Simulation summary

Within ωB97X-D3(BJ), the gas-phase reaction Ru(chd)(CO)2 + Si(CH3)(OSiH3)3 → Ru(Si(OSiH3)3)(CH3)(chd)(CO)2 (second reactant: a molecular model of a methyl; surface modeled: a low-k organosilicate; chd: 1,3-cyclohexadiene) is found to have a Si-C distance (broken bond, in the product) of 2.71 Å, a Si-C Mayer bond order (broken bond, in the product) of 0.14, a Ru-Si distance (new bond in the product) of 2.35 Å, a Ru-Si Mayer bond order (new bond in the product) of 0.81, a Ru-C distance (new bond in the product) of 2.21 Å and a Ru-C Mayer bond order (new bond in the product) of 0.81.
Within optB88-vdW//rev-vdW-DF2, the elementary step CH3CH(CH3)O* + * → CH3C(CH3)O* + H* on W(110) (remark: the same calculation in rev-vdW-DF2 missed its lab check) is found to have an activation barrier from the adsorbed reactant of 0.94 eV.
Within DD-RSH-CAM, an Ir_{B} center in hexagonal BN is found to have a highest stable charge of 2 e and a lowest stable charge of -3 e.
antipolar Pbca-ZrO2 with 12.5% of the host cations replaced by cerium (stress-free, Zr28Ce4O64 SQS supercell, one configuration) was studied in r2SCAN+rVV10, where its volume per cation site equals 34.60 Å³.
(Ca, Si)-codoped w-AlN with Ca on 16.7% and Si on 16.7% of cation sites ((0001) thin film under +1% biaxial strain, one quasirandom Al32Ca8Si8N48 supercell) was studied in r2SCAN+rVV10 (remark: this method missed its lab check), where its optical permittivity perpendicular to c equals 4.52 and its optical permittivity along c equals 4.60.
Within HSE06 ΔSCF on r2SCAN+rVV10 geometries, a Si atom (in Cl2Si; bonded to 2 Cl, and to 2 O of the surface) of the adsorbed product of the step O-H* + O-SiCl3* → (O)2SiCl2* + HCl (earlier: SiCl4 binds at O-H and loses Cl as HCl) on a-SiO2 (4.1 OH/nm²) (areal coverage of 0.69 per square nanometer) (remark: not checked against measurements; one small patch, and a learned potential made the glass; the surface is metastable, as it has a lower form; the product may have lower forms) is found to have a core-level Si 2p3/2 binding-energy shift (relative to Si bonded to 4 Cl in gaseous SiCl4) of -0.69 eV.
Si(SiH3)Cl2⁻(g) → SiCl2⁻(g) + SiH3(g) was studied in ωB97M-V//ωB97X-D3(BJ) (remark: not checked against measurements), where its dissociation energy at 0 K equals 2.88 eV.
Within DD-PBE0 on HSE06 geometries, the (N_{O}–Sn_{Ga}) defect complex in ZnGaInO4 (P2/m, monoclinic) (Ga and Zn ordered in rows, charge +1, spin 1/2, on the O site with 2 Ga and 2 Zn at a mean 2.03 Å, about C1 symmetry, nucleus: Zn with 4 O at 1.93 to 2.04 Å, 2.52 Å from the atom with the most spin) (remark: the sign means little, as η is near 1) is found to have a quadrupole coupling eQVzz/h of ⁶⁷Zn of 10.5 MHz.
a Si dangling bond (backed by two Si and one O) near the interface of HfO2/SiO2 on Si(001) (0.5 Å into the Si from interface 4, the lower (001) face of Si against SiO2, total charge 0, reaction: Si• + H2 → Si-H + H) was studied in HSE06 (remark: one path at one site in one model; the released atom ends up bonded, not free; this method missed its lab check), where its forward barrier equals 1.02 eV.
free-standing GaS monolayer with Sn at the Ga site was studied in dielectric-dependent range-separated hybrid r2SCAN, where its most stable charge with Fermi level in mid gap equals 1 e, its highest stable charge equals 1 e and its lowest stable charge equals -1 e.
Migration of the N_{Si}–V_{Si} pair in β-SiC (path: the lowest for long-range travel, charge -1) was studied in r²SCAN (remark: a rival form or path lies close; not checked against measurements), where its migration volume (positive if pressure raises the barrier) equals 9.2 Å³, its slope of the migration barrier with tensile biaxial strain in the (001) plane (minimum over orientations) equals -238 meV/%, its slope of the migration barrier with tensile biaxial strain in the (001) plane (maximum over orientations) equals -88 meV/%, its slope of the migration barrier with tensile strain under uniaxial stress along [110] (minimum over orientations) equals -245 meV/% and its slope of the migration barrier with tensile strain under uniaxial stress along [110] (maximum over orientations) equals 151 meV/%.
Within ωB97M-V//ωB97X-D3(BJ), the gas-phase reaction CH3CH2OH + Si(O)(OSiH3)3 → CH2CH2OH + Si(OH)(OSiH3)3 (second reactant: a molecular model of a non-bridging oxygen, which is an Si-O radical; surface modeled: silica) is found to have a Eckart tunneling factor at the highest transition state (100 °C) of 1, a Eckart tunneling factor at the highest transition state (200 °C) of 1, a Eckart tunneling factor at the highest transition state (300 °C) of 1 and a Eckart tunneling factor at the highest transition state (400 °C) of 1.
A Cu_{i} center in cubic In2O3 (charge state +1) was studied in HSE06 (partly with r2SCAN force constants) + T-matrix (remark: not checked against measurements; the defect's scattering is probably a little low; a weak resonance can come from the cell's size), where its resonant phonon-scattering frequency equals 1.5 THz.
The reaction P(SiH3)3(g) → P(SiH3)2* + SiH3* (dissociative adsorption) at two bonded surface atoms (bare Si and bare Si) on otherwise H-terminated Si(110) (A = 1.25 nm² per surface cell) was studied in r2SCAN+rVV10, where its length of the new P-Si bond in the product equals 2.29 Å and its length of the new Si-Si bond in the product equals 2.37 Å.
interstitial H atom in the vicinity of the a-SiO2/a-InGaZnO4 interface (0.6 Å into the amorphous InGaZnO4 from interface 2, bonded to 1 O at charge +1, bonded to 1 O at charge -1, Fermi level at the VBM of amorphous InGaZnO4, against H2 molecules) was studied in HSE06 (remark: one site in one model; the H stays a proton, with its electrons on the stack's own atoms; its depth differs with its charge; not checked against measurements), where its formation energy (charge -1) equals 3.25 eV.
interstitial O atom in the vicinity of the a-Al2O3/a-InGa3Zn2O8 interface (0.9 Å into the amorphous InGa3Zn2O8 from interface 2, bonded to 1 Al + 1 Ga + 1 O at charge +2, bonded to 1 Ga + 1 In + 1 Zn at charge -2, Fermi level at the VBM of amorphous InGa3Zn2O8, against O2 molecules) was studied in HSE06 (remark: one site in one model; includes a wider rearrangement of the stack; the defect moves or rebonds away from this site; not converged with the cell's size; its depth differs with its charge; not checked against measurements), where its formation energy (charge -1) equals 3.13 eV and its formation energy (charge -2) equals 4.24 eV.
In on B's site in zinc-blende BP (F-43m) (neutral) was studied in PBEsol (partly with r2SCAN force constants) + T-matrix and Boltzmann transport (remark: the same calculation in r2SCAN missed its lab check; rough, as it's largely extrapolated to long waves; from a small supercell, whose images affect the defect strongly), where its lattice thermal conductivity at 300 K (1e21 defects/cm³) equals 38.6 W/(m K).
Within optB88-vdW//rev-vdW-DF2, the elementary step PFO* + * → PF* + O* on Ru(0001) (remark: not checked against measurements) is found to have a reaction energy (each species adsorbed separately) of -0.63 eV.
Within r²SCAN, a Zn atom (bonded to 4 O; 3.58 Å from the defect) at interstitial H (charge -1; as H on metal; nearest metals Zn at 1.6 Å, Ga at 2.4 Å, Zn at 2.8 Å, Zn at 2.9 Å and Zn at 3.0 Å) in amorphous In-Ga-Zn-O (In:Ga:Zn = 1:3:6) (remark: not checked against measurements; a learned potential made the glass; usually not the lowest form at this charge; without the cell's charged background, about 0.2 eV higher per unit of positive charge; with the core hole its sign may differ) is found to have an initial-state Zn 1s binding-energy shift (relative to its element's mean in the defect-free film) of 0.14 eV and an initial-state Zn 1s binding-energy shift (relative to the same atom without the defect) of -0.22 eV.
Within LAK on r2SCAN geometries, silicon-doped InAs (F-43m) with a dopant concentration of 6.6×10²⁰ atoms/cm³ (3.7% of the arsenic replaced) (ordered neutral dopants, r2SCAN+rVV10 lattice parameters of the pristine host, spin-orbit coupling neglected) (remark: not checked against measurements) is found to have a computed band gap of the undoped host of 0.587 eV.
Within r2SCAN+rVV10, magnesium-doped ZrO2, monoclinic P21/c polymorph, 3.12% cation-site substitution, 1.56% of O sites vacant as compensation (in-plane lattice fixed to the polar phase's (001) plane at +2% biaxial strain, most stable orientation of this phase, one Zr31MgO63 special quasirandom structure) (remark: not checked against measurements) is found to have an energy relative to the polar Pca21 film of -64.5 meV per formula unit.
N2 adsorbed on hydroxylated rutile SnO2(110), with 4.7 terminal OH and 4.7 bridging OH per nm² (coverage 0.78 per nm², intact) was studied in r2SCAN+rVV10, where its deformation energy of the surface equals 0.01 eV, its deformation energy of the adsorbate equals 0.00 eV, its interaction energy of the deformed adsorbate and surface equals -0.16 eV, its nonlocal dispersion term of the adsorption energy equals -0.10 eV, its zero-point energy change on adsorption equals 0.02 eV and its highest harmonic wavenumber of the adsorbate equals 2429 cm-1.
Within rev-vdW-DF2//r2SCAN+rVV10, the etch reaction MgO(s) + 2 HCl(g) + 2 PMe3(g) → MgCl2(PMe3)2(g) + H2O(g) of bulk MgO crystal (Fm-3m) (remark: only r2SCAN+rVV10 has a lab check's verdict) is found to have an overall reaction energy per atom removed of -0.63 eV.
A B atom (in BCl; bonded to Cl, and to 3 Co of the surface) of reacted BCl3 (split into BCl (on Co) and 2 × Cl (on Co)) on bare Co(0001) (coverage 1.19 per nm²) was studied in PBEsol ΔSCF on r2SCAN+rVV10 geometries (remark: its lab check passed, but had no case like this; other products may be lower), where its core-level B 1s binding energy (from the Fermi level, calibrated to one measured line) equals 189.38 eV.
Within HSE06 on r2SCAN geometries, a Ga atom (bonded to 5 O; 3.26 Å from the defect) at interstitial H (charge +1; as a hydroxyl; nearest metals Ga at 2.3 Å, Ga at 2.4 Å, Ga at 2.4 Å, Ga at 2.8 Å and Ga at 3.0 Å) in Ga2O3 in the amorphous state (remark: such values missed their lab check; a learned potential made the glass) is found to have a quadrupole coupling C_Q of ⁷¹Ga of -13.0 MHz.
The (B_{Si}–C_{Si}) defect complex in β-Si3N4 (ground-state configuration in each charge state) was studied in HSE06 (remark: the pair may not be bound; not checked against measurements), where its lowest principal value of the elastic dipole (positive if it expands the crystal) (charge -1, Fermi level at the valence band top) equals -30.4 eV, its middle principal value of the elastic dipole (positive if it expands the crystal) (charge -1, Fermi level at the valence band top) equals -29.2 eV and its highest principal value of the elastic dipole (positive if it expands the crystal) (charge -1, Fermi level at the valence band top) equals -28.2 eV.
Ce-doped polar orthorhombic ZrO2 (Pca2₁) with Ce on 12.5% of cation sites ((001) thin film under +2% biaxial strain, one quasirandom Zr28Ce4O64 supercell) was studied in GGA-PBEsol (remark: not checked against measurements), where its mean static permittivity (at fixed strain) equals 32.3, its static permittivity normal to the film (at fixed strain) equals 34.6, its mean optical permittivity equals 5.83, its static permittivity along the long axis a (at fixed strain) equals 26.2, its static permittivity along b (at fixed strain) equals 36.0 and its static permittivity along the polar axis c (at fixed strain) equals 34.6.
Within HSE06, the (Ti_{Hf}–O_{i}) defect complex in o-HfO2 (Pca21, orthorhombic) (ground-state configuration in each charge state) (remark: not checked against measurements) is found to have a transition level above valence band (+2/0) of 1.05 eV, a pressure coefficient of the transition level's height above the valence band (+2/0) of 3 meV/GPa and a pressure coefficient of the transition level's depth below the conduction band (+2/0) of 5 meV/GPa.
Within scalar-relativistic MP2, the In–Bi pair (neutral atoms, isolated) (lowest state identified, atoms colliding head-on, vs. initial relative kinetic energy) (remark: not checked against measurements; lacks spin-orbit coupling, which matters here) is found to have a distance of closest approach (at 1 eV) of 2.151 Å, a distance of closest approach (at 3 eV) of 2.018 Å, a distance of closest approach (at 10 eV) of 1.801 Å, a distance of closest approach (at 30 eV) of 1.561 Å and a distance of closest approach (at 100 eV) of 1.285 Å.
dissociation of adsorbed CH3CH2C into CH3CHC* and H* on Al-terminated Al3Ta(110) was studied in rev-vdW-DF2, where its C-H distance in the transition state (breaking bond) equals 1.55 Å, its magnitude of the transition state's imaginary frequency (rigid slab) equals 668 cm-1 and its zero-point correction to the forward barrier equals -0.15 eV.
Within r2SCAN ΔSCF on HSE06 geometries, an O atom (bonded to 2 Si at 1.67 to 1.68 Å and 1 Na at 2.56 Å; bonded to the added Na; 4.1 Å into the amorphous SiO2 from the interface) at interstitial Na (charge +1; 2.9 Å into the amorphous SiO2 from the interface) in a stack of SiO2 on Si3N4 (remark: atoms' shifts narrowly missed their lab check; one small model of the interface) is found to have a core-level O 1s binding-energy shift (relative to the mean line inside the amorphous SiO2 without the defect) of 1.09 eV.
An O atom (bonded to 1 Ga and 2 Zn; 3.55 Å from the defect) at an O vacancy (charge 0; the missing O was bonded to 1 In and 2 Ga; nearest metals Ga at 1.2 Å, In at 1.9 Å, Ga at 2.1 Å, Ga at 3.3 Å and Zn at 3.4 Å) in amorphous In-Ga-Zn oxide (In:Ga:Zn = 2:1:2) was studied in HSE06 on r2SCAN geometries (remark: such values missed their lab check; a learned potential made the glass; it may ionize in a larger cell), where its quadrupole coupling C_Q of ¹⁷O equals 5.45 MHz.